Computed values

When As on Ge's site in GeSi3 in P-4m2 (an ordered alloy, with the pure elements as reservoirs) is calculated with hybrid DFT (HSE06) (remark: not checked against measurements), the formation energy (E_F = E_g/2) is 0.08 eV, the stable charge state q at midgap E_F is 1 e, the defect formation energy ΔH_D,q (q = +1, E_F = E_V) is -0.38 eV and the defect formation energy ΔH_D,q (q = 0, E_F = E_V) is 0.43 eV.
We ran DFT (LDA) on a superlattice of alternating (111) layers of perovskite SrTiO3 and CaTiO3 (cation planes per layer: 3 and 1 alternating, stress: 0, space group: P1, axes: pseudocubic, a ≤ b ≤ c) (remark: not checked against measurements; functionals disagree on how polar it is; its symmetry isn't settled; omits the quantum motion that keeps real SrTiO3 non-polar) and found that its mean polar off-centring of titanium along the a axis is 0.000 Å, its mean Ti polar displacement along the b axis is 0.052 Å and its average c-axis polar displacement of titanium atoms is 0.015 Å.
When [Sn(C2H6O7P2)(OH)2(H2O)2] dissolved in water (octahedral, singlet, ligand bound by 2 phosphoryl O, protonated at alcohol O and phosphoryl O ×2; ligand, in any protonation state: 1-hydroxyethane-1,1-diphosphonate) is calculated with ωB97M-V/SMD//B3LYP-D4 with no outer waters, the Sn IAO atomic charge is 1.99 e, the intrinsic atomic orbital charge on the 1-hydroxyethane-1,1-diphosphonate ligand is -1.36 e, the average intrinsic atomic orbital (IAO) charge per OH ligand is -0.50 e, the average IAO charge per water ligand is 0.18 e and the highest IAO charge on any H atom is 0.454 e.
We ran r2SCAN+rVV10 on Mo/Ta(110) (single adatom) (without surface reaction) (remark: this method missed its lab check) and found that its binding energy relative to the free atom (positive = bound) is 4.85 eV.
When a neutral Ar atom interacting with a neutral Sn atom in vacuum (lowest-energy state found, classical scattering from the repulsive branch, as a function of c.m. collision energy) is calculated with scalar-relativistic PBE0 (remark: not checked against measurements), the diffusion cross section at 100 eV is 4.58 Å², the diffusion cross section at 300 eV is 2.67 Å², the diffusion cross section at 1000 eV is 1.38 Å² and the diffusion cross section at 3000 eV is 0.673 Å².
When a Hf atom (bonded to 7 O at 2.03 to 2.40 Å; 0.6 Å into the amorphous HfO2 from the interface) in a stack of amorphous Al2O3 capped with amorphous HfO2 is calculated with HSE06 ΔSCF (remark: atoms' shifts narrowly missed their lab check; one small model of the interface; the frozen core made Hf's shifts 21% too large in test molecules), the Hf 4f binding energy shift relative to the average inside the amorphous HfO2 is 0.16 eV.
We ran ωB97X-D3(BJ) on gaseous Sb(NH2)2 (name: diamidoantimony) and found that its net Hirshfeld charge on the Sb atom is 0.27 e, its charge on each amido ligand (Hirshfeld) is -0.13 e, its integrated spin density on the Sb atom (Hirshfeld partitioning) is 0.82 and its Hirshfeld spin on each NH2 group is 0.09.
When the gas-phase dissociative electron attachment e⁻ + 2-C4F8 → CF3CFCF⁻ + CF3 (parent molecule: (E)-octafluoro-2-butene) is calculated with B2GP-PLYP-D3(BJ)//ωB97X-D3(BJ) (remark: not checked against measurements), the thermochemical threshold at 0 K is 1.60 eV.
When a ligand-transfer intermediate in the gas-phase reaction In(CH3)3 + AlI3 → In(CH3)2I + Al(CH3)I2 (on the singlet surface but off the reaction path, with the old bonds as well as the new) is calculated with ωB97X-D3(BJ), the Al-C bond distance (bond that forms during the reaction) is 2.00 Å and the bond order (Mayer) of the Al–C bond formed on going from reactants to products is 0.92.
We ran r2SCAN+rVV10 on the reaction P-O + HF → P-F + H-O of one molecule with one P-O bond in phosphosilicate glass (P/Si molar ratio 0.125, simulated as Si32P4O74) (transition state of attack on P bonded to 4 O at one representative 1.55 Å bond, leaving O bonded to 1 P and 1 Si, 147° bond angle at that O) (remark: the glass is a bond-switching model; other bonds change too; the highest of 3 saddles; the H passes by way of another atom; a higher saddle may lie on the way) and found that its Bader charge on the attacked P atom is 3.77 e, its Bader effective charge of the departing O atom is -1.49 e, its AIM charge on the fluorine atom from the reactant molecule is -0.82 e and its QTAIM charge of the transferred H atom is 0.66 e.
We ran rev-vdW-DF2 on CH3C(O)CC(CH3)O adsorbed on the Ir (211) facet and found that its d_min(O–Ir), adsorbate O to surface Ir is 2.02 Å, its d_min(C–Ir), adsorbate C to surface Ir is 2.00 Å, its r_max(C–C), adsorbate-internal bonds is 1.51 Å and its adsorbate C–O bond length is 1.29 Å.
We ran rev-vdW-DF2 on an adlayer of CH3O on Mo(110) (1.12 nm² cell) and found that its average formation energy per adsorbate at a coverage of 0.9 nm⁻², relative to gas-phase CH4, H2O and H2 is -0.54 eV, its average formation energy per adsorbate at a coverage of 3.6 nm⁻², relative to gas-phase CH4, H2O and H2 is -0.53 eV, its average formation energy per adsorbate at a coverage of 5.3 nm⁻², relative to gas-phase CH4, H2O and H2 is -0.45 eV, its average formation energy per adsorbate at a coverage of 7.1 nm⁻², relative to gas-phase CH4, H2O and H2 is -0.28 eV, its average formation energy per adsorbate at a coverage of 8.9 nm⁻², relative to gas-phase CH4, H2O and H2 is -0.13 eV and its average formation energy per adsorbate at a coverage of 10.7 nm⁻², relative to gas-phase CH4, H2O and H2 is 0.11 eV.
We ran DFT (r2SCAN) on tetragonal HfO2:Si (P42/nmc, Si at 6.25% of cations) (-3% biaxial strain relative to the polar phase's (111) plane, lowest-energy orientation for this phase, one Hf30Si2O64 SQS cell) (remark: the same calculation in r2SCAN+rVV10 missed its lab check; the tetragonal cell is distorted, and is tetragonal only on average) and found that its mean strain-clamped static permittivity, electronic plus ionic is 21.8, its static permittivity normal to the film at fixed strain, with its fourfold axis at about 55° to the film's normal is 18.8, its smallest principal component of the clamped static dielectric tensor is 17.6, its ε_2^S (static, ε_1^S ≤ ε_2^S ≤ ε_3^S, principal values) is 19.2 and its largest principal static dielectric constant at fixed strain is 28.6.
We ran HSE06 on r2SCAN geometries on an In atom (with a share of the trapped electrons; neighbours O at 2.13, 2.15 and 2.17 Å; nearest metal Zn at 2.71 Å; 2.02 Å from the defect) at an O vacancy holding one H (charge -1; as H on metal; the missing O was bonded to 2 In, 1 Ga and 1 Zn; nearest metals Zn at 1.8 Å, Ga at 1.9 Å, In at 2.0 Å, In at 2.6 Å and In at 3.8 Å) in low-density amorphous InGaZnO4 (5.24 g/cm³) (remark: such values missed their lab check, which had only other elements; a learned potential made the glass; it may ionize in a larger cell; metals trap two of the electrons, and in HSE06 such forms are almost never as stable as charge +1) and found that its C_Q (e²qQ/h) of ¹¹⁵In is -193 MHz and its EFG asymmetry parameter η is 0.78.
We ran RPBE//rev-vdW-DF2 on CH3CNC adsorbed on Rh(111) (remark: the same calculation in rev-vdW-DF2 missed its lab check) and found that its ΔE_form with CH4, NH3 and H2 gases as the energy reference is 4.99 eV.
When the reaction VO(NH2)(g) + e⁻ → VO⁺(g) + NH2(g) + 2e⁻ is calculated with PBE0-D3(BJ)//ωB97X-D3(BJ) (remark: not checked against measurements), the thermochemical threshold at 0 K is 10.62 eV.
When SnCl4 adsorbed on Si(100)-(2×1) with two Cl per dimer, one on each dimer atom (A = 1.18 nm² per cell) is calculated with transition-state theory on ωB97M-V//r2SCAN+rVV10 (remark: not checked against measurements), the log10[k_des,mol (s⁻¹)] at 150 °C is 12.9.
We ran r2SCAN+rVV10 on the reaction B-C + H2O → B-OH + H-C of one molecule with one B-C bond in amorphous SiBCN with 8% H (modelled as Si28B24N54C8H10) (at one 1.59 Å bond picked for a low transition state, with the attacked B bonded to 2 N and 1 C, and the leaving C to 3 B and 1 Si at angles of 99°, 116° and 126° to the bond) (remark: not checked against measurements; the glass is a bond-switching model; this glass's gap and easiest reactions may be those of defects) and found that its energy of the pre-reaction complex relative to the gas-phase molecule and the bare glass is -1.10 eV.
When tetragonal (P42/nmc) HfO2 with Sc on 6.25% of the cation sites and Nb on 6.25% of the cation sites (stress-free, one quasi-random Hf28Sc2Nb2O64 cell) is calculated with r2SCAN+rVV10, the volume per cation site is 33.03 Å^3.
We ran DFT (LDA) on columnar-ordered B-substituted wurtzite AlN (B on 25% of cation sites, filled columns parallel to the c axis) (Al36B12N48 supercell, zero stress) (remark: the same calculation in r2SCAN+rVV10 missed its lab check) and found that its squared thickness-mode coupling factor k_t² is 6.5 %.
We ran DFT (r2SCAN) on an In atom (neighbours O at 2.11, 2.11, 2.12, 2.20 and 2.24 Å; nearest metal Zn at 3.10 Å; 8.13 Å from the defect) at an O vacancy (charge +1; the missing O was bonded to 1 In and 2 Zn; nearest metals In at 2.0 Å, Zn at 2.5 Å, Zn at 2.9 Å, Zn at 2.9 Å and Zn at 3.0 Å) in amorphous In-Ga-Zn oxide (In:Ga:Zn = 1:3:6) (remark: a learned potential made the glass; it may ionize in a larger cell; this form is never the stable one in HSE06) and found that its s contribution to the local spin moment in the PAW sphere is 0.001 electrons, its p-projected spin density integrated over the atomic PAW sphere is 0.000 electrons and its spin-up minus spin-down d occupation in the atom's PAW sphere is 0.000 electrons.
When Ge interstitial migration in θ-Al2O3 (path: the lowest for long-range travel along one line, charge 0) is calculated with DFT (r2SCAN) (remark: not checked against measurements), the migration barrier at a hydrostatic volumetric strain of -1.5% is 0.372 eV, the migration barrier at a hydrostatic volumetric strain of +1.5% is 0.425 eV, the diffusion barrier at -2% equibiaxial strain in the (001) plane is 0.425 eV, the diffusion barrier at +2% equibiaxial strain in the (001) plane is 0.314 eV, the activation energy for migration with uniaxial stress along [100] giving -1% strain is 0.440 eV and the activation energy for migration with uniaxial stress along [100] giving +1% strain is 0.355 eV.
We ran scalar-relativistic Hartree-Fock on a neutral Sc atom interacting with a neutral I atom in vacuum (collision: head-on, energy: CM frame, electronic state: lowest found) (remark: not checked against measurements) and found that its distance of closest approach at 1 eV is 2.114 Å, its distance of closest approach at 3 eV is 2.006 Å, its distance of closest approach at 10 eV is 1.792 Å, its distance of closest approach at 30 eV is 1.514 Å, its distance of closest approach at 100 eV is 1.172 Å and its distance of closest approach at 300 eV is 0.878 Å.
We ran r2SCAN ΔSCF on r2SCAN+rVV10 geometries on a surface O atom (bonded to Si, and to Si of the adsorbate; 0.9 Å below the adsorbate-free surface's top heavy atom) beside reacted SiH3(NiPr2) (split into C6H16NSi (on O) and H (on Si)) on dried amorphous SiO2, with strained, exposed Si and 1.4 free OH per nm² (coverage 0.69 per nm²) (remark: its lab check passed, but had no case like this; one small patch, and a learned potential made the glass; the surface is metastable, as it has a lower form; other products may be lower) and found that its O 1s binding energy (referenced to the vacuum level of the adsorbate-free surface, calibrated to one measured line) is 537.51 eV, its O 1s BE shift from the substrate signal is -0.66 eV, its initial-state contribution to the O 1s core-level shift relative to the substrate peak is -0.41 eV and its final-state contribution to the O 1s core-level shift relative to the substrate peak is -0.25 eV.
We ran hybrid DFT (HSE06) on F replacing O in monoclinic HfO2 in P21/c (charge 0, spin 1/2, on the O site with 3 Hf at a mean 2.08 Å, about C1 symmetry, nucleus: F with 3 Hf at 2.18 to 2.26 Å and 1 O at 2.48 Å, part of the defect, 2.21 Å from the atom with the most spin) (remark: in a test radical the isotropic part was over 25% off the all-electron value) and found that its smallest-magnitude principal value of the ¹⁹F hyperfine tensor is 6.12 MHz, its ¹⁹F principal hyperfine coupling constant (intermediate in magnitude) is 7.47 MHz, its ¹⁹F principal hyperfine coupling constant (largest in magnitude) is 22.0 MHz and its core-electron contribution A_1c to the ¹⁹F Fermi contact term is -1.71 MHz.
When wurtzite GaN with Er on 16.7% of the cation sites (stress-free, one quasi-random Ga40Er8N48 cell) is calculated with DFT (PBEsol) (remark: not checked against measurements), the longitudinal wave velocity along the c axis at constant electric displacement is 6.50 km/s.
When gaseous Si(SiH3)F2 (name: difluoro(silyl)silicon) is calculated with CCSD(T)//ωB97X-D3(BJ), the adiabatic ionization potential is 7.44 eV.
When HfI4 adsorbed on a full inhibitor layer of pyridine (bound by pyridine → C5H4N* + ½ H2; 4.7 per nm²), less one molecule per cell, on bare Cu(111) (1.48 nm² cell) is calculated with r2SCAN+rVV10 (remark: not checked against measurements; the inhibitors move aside, over an unknown barrier), the molecular adsorption energy (negative if bound) is -1.67 eV.
When a self-supporting film (orientation (111), thickness 1.84 nm) of CoSi2 in Fm-3m (18 atomic layers, Si termination top and bottom, bulk-truncated d_12(Si–Co) = 0.77 Å, ordered F adatoms (8.2 nm⁻²) on the top face only) is calculated with DFT (r2SCAN) (remark: partly reconstructed from the ideal cut), the perpendicular offset Δz of F above the highest-lying atom of the film is 1.60 Å and the shortest F–Si adsorbate–substrate distance is 1.60 Å.
When the ionizing collision of an electron with a free ZrH3(SH) molecule producing ZrH2(SH) + H⁺ + 2e is calculated with B2GP-PLYP-D3(BJ)//ωB97X-D3(BJ) (remark: not checked against measurements), the thermochemical threshold at 0 K is 16.55 eV.
When an O atom (bonded to 4 Hf at 2.16 to 2.37 Å; 4.4 Å into the amorphous HfO2 from the electrode's outer plane) in a stack of amorphous HfO2 capacitor with TiN(001) electrodes is calculated with r2SCAN ΔSCF (remark: atoms' shifts narrowly missed their lab check; one small model of the interface; the stack has a lower, rebuilt form; the shift's zero is unsure by a few tenths of an eV), the O 1s core-level shift with respect to the mean binding energy in a-HfO2 3–5.5 Å from the metal is 0.40 eV.
When the reactant complex of the gas-phase ligand exchange CuCl + SiH2Cl2 → CuH + SiHCl3 (singlet) is calculated with PW6B95-D3(BJ)//ωB97X-D3(BJ) (remark: not checked against measurements), the enthalpy relative to the separated reactants at 298 K is -83.3 kJ mol⁻¹.